First-principles data

* amorphous oxide with a metal composition of In:Ga:Zn = 1:3:2, metal with a share of the trapped electrons at an O vacancy holding one H (charge -1; with two electrons trapped on metals): LAK ΔSCF on r²SCAN geometries (remark: not checked against measurements; a learned potential made the glass; without the cell's charged background, about 0.2 eV higher per unit of positive charge; some sites may ionize in a larger cell; some sites aren't minima in HSE06; some sites include a lasting rearrangement of the glass; most sites are probably less stable than at charge +1) Ga 2p binding energy minus its mean value in the defect-free film (averaged over 22 Ga sites) -0.55 eV, Ga 2p binding energy minus its mean value in the defect-free film (minimum over 22 Ga sites) -1.36 eV, ΔBE(Ga 2p) relative to the Ga mean in the defect-free film (max of 22 Ga sites) 0.09 eV
* amorphous Ga-Zn oxide (Ga:Zn = 1:1), Ga atom (neighbours O at 1.81, 1.82 and 1.88 Å; H at 1.60 Å; nearest metal Ga at 3.14 Å; 1.6 Å from the defect) at interstitial H (charge -1; as H on metal; nearest metals Ga at 1.6 Å, Zn at 1.7 Å, Zn at 2.7 Å, Ga at 2.7 Å and Ga at 3.2 Å): LAK ΔSCF on r²SCAN geometries (remark: not checked against measurements; a learned potential made the glass; usually not the lowest form at this charge; includes a lasting rearrangement of the glass; without the cell's charged background, about 0.2 eV higher per unit of positive charge) Ga 2p core-level binding energy shift relative to the Ga average in the defect-free film 0.17 eV
* amorphous In-Ga-Zn oxide (In:Ga:Zn = 1:4:1), Ga atom (neighbours O at 1.83, 1.85 and 1.86 Å; H at 1.57 Å; nearest metal Zn at 3.01 Å; 1.57 Å from the defect) at an O vacancy with one H 3.1 Å away (charge -1; as H on metal; the missing O was bonded to 3 Ga; the metals nearest to the vacant site are Ga at 1.6 Å, Ga at 2.3 Å, Ga at 2.6 Å, Ga at 3.0 Å and Zn at 3.2 Å): r²SCAN ΔSCF (remark: not checked against measurements; a learned potential made the glass; it may ionize in a larger cell; metals trap two of the electrons, and in HSE06 such forms are almost never as stable as charge +1; includes a lasting rearrangement of the glass; without the cell's charged background, about 0.2 eV higher per unit of positive charge) Ga 2p core-level binding energy shift relative to the Ga average in the defect-free film -0.37 eV
* amorphous In-Ga oxide (In:Ga = 1:2), Ga atom (neighbours O at 1.84, 1.92, 1.96 and 2.21 Å; H at 1.58 Å; nearest metal Ga at 3.14 Å; 1.58 Å from the defect) at an O vacancy holding two H (charge 0; as two H on metals; the missing O was bonded to 2 In and 1 Ga; nearest metals Ga at 1.9 Å, Ga at 2.7 Å, In at 2.9 Å, Ga at 3.2 Å and In at 3.3 Å): r²SCAN ΔSCF (remark: not checked against measurements; a learned potential made the glass) Ga 2p core-level binding energy shift relative to the Ga average in the defect-free film -0.75 eV
* non-crystalline Ga-Zn oxide of metal composition Ga:Zn = 1:5, nearest metal to an H on metal at an O vacancy holding one H (charge +1): HSE06 ΔSCF on r²SCAN geometries (remark: not checked against measurements; a learned potential made the glass; without the cell's charged background, about 0.2 eV higher per unit of positive charge; some sites include a lasting rearrangement of the glass) Ga 2p binding energy minus its mean value in the defect-free film (averaged over 10 Ga sites) 0.31 eV, Ga 2p binding energy minus its mean value in the defect-free film (minimum over 10 Ga sites) -0.54 eV, ΔBE(Ga 2p) relative to the Ga mean in the defect-free film (max of 10 Ga sites) 0.70 eV, Zn 2p binding energy minus its mean value in the defect-free film (averaged over 12 Zn sites) 0.34 eV, Zn 2p binding energy minus its mean value in the defect-free film (minimum over 12 Zn sites) -0.10 eV, ΔBE(Zn 2p) relative to the Zn mean in the defect-free film (max of 12 Zn sites) 0.81 eV
* non-crystalline In-Ga oxide of metal composition In:Ga = 1:5, Ga atom (neighbours O at 1.87, 1.87 and 1.91 Å; H at 1.62 Å; nearest metal Ga at 2.98 Å; 1.62 Å from the defect) at an O vacancy holding one H (charge -1; as H on metal; the missing O was bonded to 3 Ga; nearest metals Ga at 1.8 Å, Ga at 1.8 Å, Ga at 2.6 Å, Ga at 3.4 Å and Ga at 3.5 Å): r²SCAN ΔSCF (remark: not checked against measurements; a learned potential made the glass; metals trap two of the electrons, and in HSE06 such forms are almost never as stable as charge +1; includes a lasting rearrangement of the glass; without the cell's charged background, about 0.2 eV higher per unit of positive charge) Ga 2p core-level binding energy shift relative to the Ga average in the defect-free film 0.54 eV
* amorphous oxide with a metal composition of In:Ga:Zn = 3:2:1, Ga atom (with a share of the trapped electrons; neighbours O at 1.88, 1.91 and 1.98 Å; nearest metal In at 2.63 Å; 1.59 Å from the defect) at an O vacancy holding one H (charge -1; as H on metal; the missing O was bonded to 2 In, 1 Ga and 1 Zn; nearest metals Ga at 1.6 Å, In at 2.1 Å, In at 2.2 Å, Zn at 2.9 Å and Zn at 3.0 Å): LAK ΔSCF on r²SCAN geometries (remark: not checked against measurements; a learned potential made the glass; it may ionize in a larger cell; metals trap two of the electrons, and in HSE06 such forms are almost never as stable as charge +1; without the cell's charged background, about 0.2 eV higher per unit of positive charge) Ga 2p core-level binding energy shift relative to the Ga average in the defect-free film -0.78 eV
* InGaZnO$_4$ in a low-density amorphous state at 5.24 g/cm³, Ga atom (with a share of the trapped electrons; neighbours O at 1.85, 1.93 and 1.98 Å; nearest metal Ga at 2.55 Å; 1.46 Å from the defect) at an O vacancy (charge 0; the missing O was bonded to 2 Ga and 1 Zn; nearest metals Ga at 1.3 Å, Ga at 1.5 Å, Zn at 3.1 Å, Ga at 3.9 Å and In at 3.9 Å): HSE06 ΔSCF on r²SCAN geometries (remark: not checked against measurements; a learned potential made the glass) Ga 2p core-level binding energy shift relative to the Ga average in the defect-free film -0.56 eV
* wurtzite AlN (space group P63mc), Ga on Al's site next to Y on Al's site, charge 0, atom: Ga with 4 N at 1.93 to 1.95 Å, part of the defect: r²SCAN ΔSCF (remark: such values missed their lab check, which had only other elements) Ga 2p core-level binding energy shift relative to substitutional Ga on the Al site in charge state 0 -0.01 eV, initial-state term of ΔE$_B$(Ga 2p) (reference: Ga on the Al site, defect charge 0) 0.03 eV, Ga 2p XPS shift due to final-state effects (referenced to gallium substituting for aluminum in the 0 charge state) -0.04 eV
* amorphous form of Ga$_2$O$_3$, metal with a share of the trapped electrons at an O vacancy holding one H (charge -1; with two electrons trapped on metals): LAK ΔSCF on r²SCAN geometries (remark: not checked against measurements; a learned potential made the glass; without the cell's charged background, about 0.2 eV higher per unit of positive charge; some sites aren't minima in HSE06; some sites include a lasting rearrangement of the glass) Ga 2p binding energy minus its mean value in the defect-free film (averaged over 52 Ga sites) -0.52 eV, Ga 2p binding energy minus its mean value in the defect-free film (minimum over 52 Ga sites) -1.35 eV, ΔBE(Ga 2p) relative to the Ga mean in the defect-free film (max of 52 Ga sites) -0.02 eV, Ga 2p core-level shift (CLS) from the mean Ga 2p binding energy of the defect-free film, averaged over the 3 sites with 2 O and 1 H nearest neighbours -0.31 eV, mean Ga 2p core-level binding-energy shift over the 37 sites bonded to 3 O (relative to the Ga mean in the defect-free film) -0.50 eV, Ga 2p core-level shift (CLS) from the mean Ga 2p binding energy of the defect-free film, averaged over the 4 sites with 3 O and 1 H nearest neighbours -0.68 eV
* zinc-blende GaP (space group F$\bar{4}$3m, cubic), complex formed by P-site N and a Ga monovacancy (N$_\text{P}$–V$_\text{Ga}$), charge -3, atom: Ga with 1 N at 1.91 Å and 3 P at 2.42 Å, 1.9 Å from the defect: PBEsol ΔSCF on r²SCAN geometries (remark: such values missed their lab check, which had only other elements; one k-point can split like atoms by about 0.3 eV) Ga 2p binding energy shift with respect to the pristine bulk -0.85 eV
* Al$_2$O$_3$ on the As-terminated In$_{0.5}$Ga$_{0.5}$As(001) surface, Ga atom (bonded to 1 O at 1.82 Å and 3 As at 2.50 to 2.61 Å; bonded to the added O; 2.5 Å into the In0.5Ga0.5As from the interface) at an As dangling bond (backed by one As, one Ga and one In) with O in place of the As (charge -2; 1.6 Å into the In0.5Ga0.5As from the interface) in a stack: PBEsol ΔSCF on HSE06 geometries (remark: atoms' shifts narrowly missed their lab check; one small model of the interface; the alloy is an ordered stand-in; includes a wider rearrangement of the stack) Ga 2p binding energy shift with respect to the same atom without the defect -0.70 eV, initial-state Ga 2p binding energy shift relative to the same atom in the defect-free structure -0.98 eV, core-hole screening contribution to the Ga 2p shift with respect to the same atom in the absence of the defect 0.28 eV
* SiO$_2$/GaN (polar faces), Ga atom (bonded to 1 F at 1.77 Å and 3 N at 1.93 to 1.96 Å; bonded to the added F; 0.8 Å into the GaN from the interface at the Ga face (0001) of GaN) at an O vacancy with added 2 F (charge 0; 0.9 Å into the amorphous SiO2 from the interface at the Ga face (0001) of GaN) in a stack: HSE06 ΔSCF (remark: atoms' shifts narrowly missed their lab check; one small model of the interface) Ga 2p binding energy shift with respect to the same atom without the defect -0.77 eV
* Si3N4 on the polar faces of Al0.25Ga0.75N, Ga atom (bonded to 3 N at 1.85 to 1.88 Å; 2.4 Å from the defect's centre; 4.1 Å into the Al0.25Ga0.75N from the interface at the N face (000-1) of Al0.25Ga0.75N) at an N vacancy (charge +3; 3.3 Å into the Al0.25Ga0.75N from the interface at the N face (000-1) of Al0.25Ga0.75N) in a stack: HSE06 ΔSCF (remark: atoms' shifts narrowly missed their lab check; one small model of the interface; not converged with the cell's size) Ga 2p binding energy shift with respect to the same atom without the defect 1.81 eV
* non-crystalline Ga-Zn oxide of metal composition Ga:Zn = 5:1, Ga atom (neighbours O at 1.81, 1.82, 1.83 and 1.89 Å; nearest metal Ga at 3.14 Å; 2.42 Å from the defect) at interstitial H (charge +1; as a hydroxyl; nearest metals Ga at 2.4 Å, Ga at 2.4 Å, Ga at 2.8 Å, Ga at 3.0 Å and Ga at 3.1 Å): r²SCAN ΔSCF (remark: not checked against measurements; a learned potential made the glass; without the cell's charged background, about 0.2 eV higher per unit of positive charge) Ga 2p core-level binding energy shift relative to the Ga average in the defect-free film 0.19 eV
* zinc-blende InP, P-site Ga (Ga$_\text{P}$), charge +4, atom: Ga with 3 P at 2.70 Å and 6 In at 3.07 to 3.41 Å, part of the defect: HSE06 ΔSCF on r²SCAN geometries (remark: such values missed their lab check, which had only other elements; one k-point can split like atoms by about 0.3 eV) Ga 2p core-level binding energy shift relative to substitutional Ga on the P site in charge state -2 3.98 eV
* amorphous oxide with a metal composition of In:Ga:Zn = 2:1:1, Ga atom (with a share of the trapped electrons; neighbours O at 1.85, 1.89 and 2.00 Å; nearest metal Ga at 2.56 Å; 1.57 Å from the defect) at an O vacancy (charge 0; the missing O was bonded to 1 In, 2 Ga and 1 Zn; nearest metals Ga at 1.6 Å, Ga at 1.6 Å, In at 2.2 Å, Zn at 2.4 Å and In at 3.7 Å): HSE06 ΔSCF on r²SCAN geometries (remark: not checked against measurements; a learned potential made the glass) Ga 2p core-level binding energy shift relative to the Ga average in the defect-free film 0.04 eV
* non-crystalline Ga-Zn oxide of metal composition Ga:Zn = 1:2, Ga atom (neighbours O at 1.76, 1.77 and 1.79 Å; nearest metal Zn at 2.84 Å; 2.59 Å from the defect) at an O vacancy (charge +2; the missing O was bonded to 1 Ga and 2 Zn; nearest metals Zn at 1.7 Å, Ga at 2.6 Å, Zn at 3.1 Å, Zn at 3.2 Å and Ga at 3.3 Å): HSE06 ΔSCF on r²SCAN geometries (remark: not checked against measurements; a learned potential made the glass; without the cell's charged background, about 0.2 eV higher per unit of positive charge) Ga 2p core-level binding energy shift relative to the Ga average in the defect-free film 0.77 eV
* Al2O3 on GaN(0001), Ga atom (bonded to 1 O at 1.91 Å, 2 N at 1.92 to 1.93 Å and 1 F at 1.95 Å; bonded to the added F; 0.6 Å into the GaN from the interface at the Ga face (0001) of GaN) at an N vacancy with added F (charge 0; 0.4 Å into the GaN from the interface at the Ga face (0001) of GaN) in a stack: HSE06 ΔSCF (remark: atoms' shifts narrowly missed their lab check; one small model of the interface; the glass has partly ordered) Ga 2p BE shift (reference: mean line position inside defect-free GaN) 1.15 eV
* amorphous In-Ga oxide (In:Ga = 2:1), Ga atom (neighbours O at 1.81, 1.84 and 1.90 Å; H at 1.66 Å; nearest metal In at 3.06 Å; 1.66 Å from the defect) at an O vacancy holding two H (charge +2; as one H on metal and a hydroxyl; the missing O was bonded to 2 In and 2 Ga; nearest metals Ga at 1.9 Å, In at 2.2 Å, In at 2.3 Å, Ga at 3.3 Å and Ga at 3.5 Å): HSE06 ΔSCF on r²SCAN geometries (remark: not checked against measurements; a learned potential made the glass; without the cell's charged background, about 0.2 eV higher per unit of positive charge) Ga 2p core-level binding energy shift relative to the Ga average in the defect-free film 0.24 eV
* non-crystalline Ga-Zn oxide of metal composition Ga:Zn = 2:1, Ga atom (neighbours O at 1.84, 1.89 and 1.89 Å; H at 1.56 Å; nearest metal Zn at 3.15 Å; 1.56 Å from the defect) at an O vacancy holding two H (charge 0; as two H on metals; the missing O was bonded to 2 Ga and 1 Zn; nearest metals Ga at 2.0 Å, Zn at 2.0 Å, Ga at 2.3 Å, Ga at 3.2 Å and Ga at 3.2 Å): r²SCAN ΔSCF (remark: not checked against measurements; a learned potential made the glass) Ga 2p core-level binding energy shift relative to the Ga average in the defect-free film -0.20 eV
* amorphous In-Ga-Zn oxide (In:Ga:Zn = 2:1:2), Ga atom (neighbours O at 1.84, 1.85, 1.86 and 1.98 Å; nearest metal In at 2.99 Å; 2.72 Å from the defect) at interstitial H (charge +1; as a hydroxyl; nearest metals In at 2.6 Å, In at 2.7 Å, Ga at 2.7 Å, In at 2.8 Å and In at 3.0 Å): HSE06 ΔSCF on r²SCAN geometries (remark: not checked against measurements; a learned potential made the glass; without the cell's charged background, about 0.2 eV higher per unit of positive charge) Ga 2p core-level binding energy shift relative to the Ga average in the defect-free film 0.41 eV
* amorphous In-Ga-Zn oxide (In:Ga:Zn = 1:1:2), Ga atom (neighbours O at 1.81, 1.86, 1.87 and 1.88 Å; nearest metal Ga at 3.06 Å; 2.45 Å from the defect) at interstitial H (charge +1; as a hydroxyl; nearest metals Ga at 2.5 Å, Zn at 2.6 Å, Ga at 2.7 Å, In at 2.7 Å and In at 2.8 Å): r²SCAN ΔSCF (remark: not checked against measurements; a learned potential made the glass; includes a lasting rearrangement of the glass; without the cell's charged background, about 0.2 eV higher per unit of positive charge) Ga 2p core-level binding energy shift relative to the Ga average in the defect-free film 0.48 eV
* Al2O3 on Al0.25Ga0.75N(0001), Ga atom (bonded to 3 N at 1.93 to 1.95 Å and 1 O at 1.94 Å; bonded to the added O; 1.6 Å into the Al0.25Ga0.75N from the interface at the N face (000-1) of Al0.25Ga0.75N) at an N dangling bond (backed by two Ga and one Al) with O in place of the N (charge 0; 1.2 Å into the Al0.25Ga0.75N from the interface at the N face (000-1) of Al0.25Ga0.75N) in a stack: r²SCAN ΔSCF on HSE06 geometries (remark: atoms' shifts narrowly missed their lab check; one small model of the interface; the glass has partly ordered) Ga 2p BE shift (reference: mean line position inside defect-free Al$_{0.25}$Ga$_{0.75}$N) 0.33 eV